| Formula | Space group | System | Method | Remark | Result |
|---|---|---|---|---|---|
| loss of one H from BH₂OC(CH₃)(CHC(CH₃)(O))* to form BHOC(CH₃)(CHC(CH₃)(O))* and H* on iridium (111) | - | - | harmonic transition-state theory on r2SCAN+rVV10//rev-vdW-DF2 | the same calculation in rev-vdW-DF2 missed its lab check on barriers; the barrier may be far too high, as the path may not begin at the reactant's lowest pose; an earlier saddle may be higher | log10 of the rate constant of the forward reaction in s⁻¹ at 200 °C 8.1; log10 of the rate constant of the forward reaction in s⁻¹ at 300 °C 9.0; log10 of the rate constant of the forward reaction in s⁻¹ at 400 °C 9.6; log10 of the backward rate constant in site⁻¹ s⁻¹ at 300 °C and unit coverages 9.0; log₁₀ of the surface reaction probability per collision from the gas phase at 300 °C 0.0 |
| clean Ru(0001) surface | - | (cyclopentadienyl)trimethoxohafnium adsorbed on a full inhibitor layer of acetylacetone (enol) (bound by Hacac → C5H7O2* + ½ H2; 2.5 per nm²), less one molecule per cell,, surface cell area 1.57 nm² | r2SCAN+rVV10 | - | shortest O–Ru distance between the molecule and the surface (O in the molecule, Ru in the surface) 2.26 Å; shortest Hf–O distance between the molecule and an inhibitor (Hf in the molecule, O in the inhibitor) 2.41 Å; elevation of the precursor's Hf above the highest non-hydrogen atom of the undisturbed layer 1.0 Å; net Bader charge of the adsorbed molecule 0.05 e |
| diamond cubic Si | - | interstitial aluminum atom (Alᵢ), charge +2, spin 1/2, about Td symmetry, nucleus: Si with 4 Si at 2.35 to 2.36 Å, 9.73 Å from the atom with the most spin, mean of 12 alike | DD-PBE0 on HSE06 geometries | - | integrated spin magnetization in the atom's Voronoi volume 0.004 electrons |
| As2Se3 | C2/m | Ge on Se's site, on the 4i site with 3 As neighbours at a mean 2.64 Å, with the pure elements as reservoirs | HSE06 | a lower state may be missing; not checked against measurements | defect formation enthalpy with the Fermi energy at midgap 1.15 eV; thermodynamically stable charge state at EF = E_VBM + Eg/2 0.00 e; formation energy at the VBM for charge state 0 1.15 eV; formation energy at the VBM for charge state -2 2.36 eV |
| an isolated pair of neutral V and I atoms | - | lowest electronic state found, head-on collision, by centre-of-mass energy | scalar-relativistic MP2 | not checked against measurements | minimum interatomic separation R_min in a collision at 1 eV 1.921 Å; minimum interatomic separation R_min in a collision at 3 eV 1.837 Å; minimum interatomic separation R_min in a collision at 10 eV 1.662 Å; minimum interatomic separation R_min in a collision at 30 eV 1.429 Å; minimum interatomic separation R_min in a collision at 100 eV 1.135 Å; minimum interatomic separation R_min in a collision at 300 eV 0.870 Å |
| amorphous silicon oxycarbide with 9% C and no H (modelled as Si42C10O64) | - | reaction Si-C + NH3 → Si-NH2 + H-C of one molecule with one Si-C bond, at one 1.89 Å bond picked as typical, with the attacked Si bonded to 2 O and 2 C, and the leaving C to 4 Si at angles of 84°, 103° and 112° to the bond, before the molecule comes | r2SCAN+rVV10 | the glass is a bond-switching model | q_Bader(attacked Si) 3.01 e; partial charge (Bader) on the leaving C -2.68 e |
| the gas-phase dissociative electron attachment e⁻ + Ir(hfac)(CO)2 → Ir(CO)2⁻ + hfac | - | hfac: hexafluoroacetylacetonato | PBE0-D3(BJ)//ωB97X-D3(BJ) | not checked against measurements | thermodynamic threshold (T = 0 K) 2.65 eV |
| gaseous TiCp | - | name: (cyclopentadienyl)titanium | PBE0-D3(BJ)//ωB97X-D3(BJ) | not checked against measurements; a ground state's spin is unsure; an electronic state is unsure | vertical EA 0.35 eV |
| gaseous LaCl3 | - | name: lanthanum trichloride | r2SCAN-D4//ωB97X-D3(BJ) | - | vertical IP 10.38 eV |
| solid Co(C8H12P)(C8H12) (C8H12P has SMILES Cc1[p-]c(C)c(C)c1C, C8H12 has SMILES CC1=C(C)C(C)=C1C) | - | molecular crystal, space group P21/c, 4 formula units per primitive cell | r2SCAN-D4//rev-vdW-DF2 | the same calculation in rev-vdW-DF2 missed its lab check on differences between like compounds | ΔE_sub (static, no vibrations) 99.0 kJ/mol; ΔH_subl at 298 K (est., static energy less 2RT) 94.1 kJ/mol; DFT-D4 dispersion term in the electronic sublimation energy 64.7 kJ/mol |
| Si0.5Ge0.5(100), with OH on each dimer's Si and H on its Ge, on alternate sides of the row, after replacing 1.6 OH per nm² by F | - | 1.23 nm² supercell | r2SCAN+rVV10 | one random arrangement of the alloy | mean Bader charge per added fluorine atom bonded to 1 Si -0.89 e; d(F-Si), mean for added F bonded to 1 Si 1.612 Å |
| amorphous In-Ga-Zn-O (In:Ga:Zn = 10:1:1) | - | O atom (bonded to 2 In, 1 Ga and 1 Zn at 1.87 to 2.43 Å), quenched sample no. 4, free of defects | LAK on r2SCAN geometries | such values missed their lab check; a learned potential made the glass | nuclear quadrupole coupling constant C_Q of ¹⁷O 1.84 MHz |
| MoF₆ adsorbed on a bare anatase TiO₂(101) slab | - | associative (non-dissociative) adsorption at 0.86 nm⁻² | ωB97M-V//r2SCAN+rVV10 | not checked against measurements; at best metastable, as a reacted form is lower in r2SCAN+rVV10 | binding energy to the surface (negative if bound) -0.53 eV |
| gas-phase reaction Pt(CO)3(PH3) → Pt(CO)3 + PH3 | - | - | ωB97M-V//PBE0-D3(BJ) | not checked against measurements | enthalpy of bond dissociation at 298 K 58.4 kJ/mol; ΔG (298 K, 1 bar) 15 kJ/mol; ΔG (500 K, 1 bar) -16 kJ/mol; ΔG (700 K, 1 bar) -47 kJ/mol |
| SiH₃CH₂CHCH₂ adsorbed at the Ni-terminated (100) face of δ-Ni₂Si, with axes b < a < c | - | - | RPBE//rev-vdW-DF2 | the same calculation in rev-vdW-DF2 missed its lab check on binding energies | ΔG of adsorption at 200 °C and a pressure of 10 Pa, harmonic adsorbate model -0.17 eV; ΔG of adsorption at 300 °C and a pressure of 10 Pa, harmonic adsorbate model 0.13 eV; ΔG of adsorption at 400 °C and a pressure of 10 Pa, harmonic adsorbate model 0.43 eV |
| clean Cu(111) surface | - | reaction HfCp(NMe2)3 → Hf(C5H5)(NMe2)2* + NMe2* (HfCp(NMe2)3 = (cyclopentadienyl)tris(dimethylamido)hafnium) at a full inhibitor layer of 1-hexyne (bound by BuCCH → C6H9* + ½ H2; 6.1 per nm²), surface cell area 1.48 nm², p = 10 Pa | transition-state theory on rev-vdW-DF2//r2SCAN+rVV10 | not checked against measurements; a surface atom is drawn up, over an unknown barrier; from a constrained structure, not a true saddle; its electronic state is in doubt; the final products' energy is unknown; with estimated vibrations | log10 of the net turnover frequency in s⁻¹ at 150 °C, neglecting competing reactions -50.9; log10 of the net turnover frequency in s⁻¹ at 250 °C, neglecting competing reactions -42.2; log10 of the net turnover frequency in s⁻¹ at 350 °C, neglecting competing reactions -36.3 |
| the reaction CH3NHCH2CH* → CH3NHCH2C* + H* on Ni(111) | - | - | rev-vdW-DF2 | - | C-H separation at the saddle point for the dissociating bond 1.74 Å; magnitude of the imaginary frequency at the transition state in the rigid-slab approximation 662 1/cm; q_Bader(ads) at the TS -0.32 e; E_ZPE(TS) − E_ZPE(IS) -0.11 eV |
| gaseous MgCl(OiPr) | - | name: chloro(isopropoxo)magnesium | binary-encounter-Bethe (BEB) theory on Hartree-Fock orbitals with an ωB97M-V threshold | not checked against measurements | peak value of the total electron ionisation cross-section Q_ion 15.5 Å²; incident electron energy at maximum ionization cross section 73 eV |
| wurtzite GaN | P6₃mc | antisite gallium on the nitrogen sublattice (Ga_N), charge 0, spin 1, about C3v symmetry, nucleus: N with 4 Ga at 1.92 to 1.97 Å, 3.39 Å from the atom with the most spin, mean of 3 alike | r2SCAN on HSE06 geometries | - | integrated spin magnetization in the atom's Voronoi volume 0.034 electrons |
| ZrO₂ + 12.5 at.% Ce (cation basis), orthorhombic Pbca, antipolar | - | zero stress, one Zr₂₈Ce₄O₆₄ special quasirandom structure (SQS) | LDA | - | shortest lattice parameter of the pseudocubic cell 5.046 Å; length of the middle pseudocubic axis 5.085 Å; long-axis lattice parameter of the pseudocubic cell 5.241 Å |
| model native oxide of W: a-WO₃, 4.1 OH nm⁻² | - | reaction O-H* + HfCp(NMe2)3 → O-Hf(C5H5)(NMe2)2* + HNMe2 (HfCp(NMe2)3 = (cyclopentadienyl)tris(dimethylamido)hafnium), surface cell area 1.46 nm² | optB88-vdW//r2SCAN+rVV10 | not checked against measurements; one patch of a glass that a learned potential made | ΔE_rxn (separated reactants → adsorbed products) -2.49 eV; reaction energy from the separated reactants to the separated products -1.57 eV; byproduct desorption energy, E_des 0.92 eV |
| D022 VNi₃ | I4/mmm | r²SCAN geometry | HSE06 + Boltzmann transport with a constant mean free path | the same calculation in r2SCAN missed its lab check | nH(295 K) from the magnitude of the mean Hall coefficient 5.18 ×10²² cm⁻³; μH(295 K) per nm of mean free path 0.968 cm²/(V s) |
| substitutional H on an O site in amorphous indium gallium oxide (In/Ga = 2/1) | - | EF = E_CBM, μ referenced to ½O₂ and ½H₂ | r2SCAN | a learned potential made the glass; not checked against measurements; some of its traps are shallow in r2SCAN, and may ionise in a larger cell | σ of the defect formation energy E^f over all sampled sites for q = -1 0.47 eV |
| non-crystalline InGaZnO₄ formed by cooling at 270 kelvin per picosecond | - | O atom (neighbours Ga at 1.84 Å (which has 4 O), In at 2.10 Å (5 O), In at 2.13 Å (6 O)), quenched sample no. 8, free of defects | HSE06 ΔSCF on r2SCAN geometries | not checked against measurements; a learned potential made the glass | O 1s BE shift vs. mean O BE of the defect-free film 0.29 eV |
| methylated a-SiO₂ (SiOCH model) with 2.8 Si-CH₃ and 1.4 OH per nm² | - | tricarbonyl(1,3-cyclohexadiene)ruthenium adsorbed on a full inhibitor layer of (dimethylamino)trimethylsilane (bound by SiMe3(NMe2) + H* → SiC3H9* + C2H7N; 0.7 per nm²), surface cell area 1.45 nm² | transition-state theory on HSE06-D3(BJ)//r2SCAN+rVV10 | not checked against measurements; one patch of a glass that a learned potential made; the slab may have a lower form; with estimated vibrations | Arrhenius parameter Ea of molecular desorption at 250 °C 0.58 eV; log10 of the molecular desorption rate constant in s⁻¹ at 150 °C 11.1; log10 of the molecular desorption rate constant in s⁻¹ at 250 °C 12.4 |
| gas-phase dissociation InMe(tBu) → In(tBu) + CH3 | - | - | B2GP-PLYP-D3(BJ)//ωB97X-D3(BJ) | not checked against measurements | bond strength (BDE, 0 K) 1.07 eV |
| Mo–Sn pair (neutral atoms, isolated) | - | most stable electronic state found | scalar-relativistic r2SCAN | - | energy of the HOMO with the atoms 0.35 Å apart -5.06 eV; energy of the HOMO with the atoms 0.4 Å apart -4.76 eV; energy of the HOMO with the atoms 0.45 Å apart -4.72 eV; energy of the HOMO with the atoms 0.5 Å apart -4.75 eV; energy of the HOMO with the atoms 0.6 Å apart -4.85 eV; energy of the HOMO with the atoms 0.7 Å apart -4.57 eV |
| amorphous In-Ga-Zn-O (In:Ga:Zn = 1:1:2) | - | O atom (bonded to 1 In and 3 Zn at 1.90 to 2.22 Å), quenched sample no. 4, free of defects | r2SCAN | such values missed their lab check; a learned potential made the glass | nuclear quadrupole coupling constant C_Q of ¹⁷O 4.36 MHz; ηQ 0.46 |
| In₃AlAs₄ | P4̄3m | carbon substituting for arsenic (C_As), ordered alloy | r2SCAN+rVV10 with HSE06 band edges | this method missed its lab check | highest stable charge q 0.00 e; minimum stable charge state -1 e |
| amorphous In-Ga-Zn-O (In:Ga:Zn = 3:2:1) | - | Zn atom (neighbours O at 2.03, 2.04, 2.11, 2.20 and 2.35 Å; H at 1.77 Å; nearest metal Zn at 2.84 Å; 1.77 Å from the defect) at an O vacancy holding one H (charge 0; as H on metal; the missing O was bonded to 1 In, 2 Ga and 1 Zn; nearest metals In at 1.8 Å, Ga at 2.0 Å, Zn at 2.2 Å, Ga at 2.5 Å and Ga at 3.5 Å) | r2SCAN | a learned potential made the glass; it may ionize in a larger cell; this form is never the stable one in HSE06 | Ns↑ − Ns↓ in the atom's PAW sphere 0.019 electrons; np↑ − np↓ within the atomic PAW sphere 0.024 electrons; spin-up minus spin-down d occupation in the atom's PAW sphere 0.018 electrons |
| t-phase ZrO₂ (P42/nmc) with 3.12% Sr (cation-site basis) and 1.56% compensating O vacancies (O-site basis) | - | epitaxially strained to the (111) plane of the polar phase at -2% biaxial strain, in its own lowest-energy orientation, single Zr₃₁SrO₆₃ SQS | r2SCAN+rVV10 | - | mass density 6.033 g cm⁻³; effective polar vibrational mode frequency 219 1/cm |
| an isolated pair of neutral As and Xe atoms | - | lowest electronic state found, spin-unrestricted | scalar-relativistic Hartree-Fock | unlike r2SCAN's | net number of unpaired electrons at 0.35 Å 3; net number of unpaired electrons at 0.5 Å 5 |